DFT results

Formula & Symmetry & System & Functional & Density of states within about 0.4 eV of the Fermi energy [states/eV per atom] \\
\hline
Ba4Au3Al & Pmm2 & neutral Al-on-Au antisite (site 2 of 3), 32-atom cell & HSE & 0.677 \\